Within PBEsol ΔSCF on r²SCAN+rVV10 geometries, a surface In atom (bonded to 5 O, and to F of the adsorbate; 0.8 Å below the adsorbate-free surface's top heavy atom; one of 2 alike) beside reacted XeF2 (split into FXe (on O) and F (on In)) on bixbyite In$_2$O$_3$ exposing an adsorbate-free (111) plane (areal coverage of 0.56 per square nanometer) (remark: its lab check passed, but had no case like this; its calibration, in a metal, may not carry over; other products may be lower) is found to have a core-level In 3d5/2 binding energy (from the vacuum level of the adsorbate-free surface, calibrated to one measured line) of 449.45 eV.